Simulation summary

fcc Rh Σ9 (221)[1-10] symmetrical tilt grain boundary containing Mo, with 1.15 solute atoms per square nanometre
functional: DFT-PBEsol
remark: the same calculation in r2SCAN missed its lab check
most negative segregation energy among the sites, from the most stable site in bulk Rh (negative = attractive): -0.16 eV